Calculated properties

| compound | symmetry | case | theory | remark | quadrupole coupling eQVzz/h of ¹⁷O [MHz] | net spin on the atom (in its Voronoi cell) [electrons] |
|---|---|---|---|---|---|---|
| alpha-aluminum oxide | - | interstitial ruthenium, charge -1, spin 1/2, about C1 symmetry, nucleus: O with 4 Al at 1.88 to 2.11 Å and 1 Ru at 2.52 Å, 2.52 Å from the atom with the most spin | r2SCAN on HSE06 geometries | this charge is never the stable one | 2.37 | 0.032 |
| wurtzite ZnO | P63mc | N on O's site next to Na on Zn's site, charge +2, spin 1, about C1 symmetry, nucleus: O with 1 N at 1.25 Å, 1 Zn at 2.11 Å and 1 Na at 2.21 Å, 1.25 Å from the atom with the most spin | r2SCAN on HSE06 geometries | - | -7.24 | 0.590 |